Calculated properties

RPBE gives carbon at an interstitial site (C_i) in face-centered cubic iridium (in the energetically most favorable arrangement on its migration route) (remark: the same calculation in PBEsol missed its lab check) a relaxation volume ΔV_rel of 8.4 Å^3.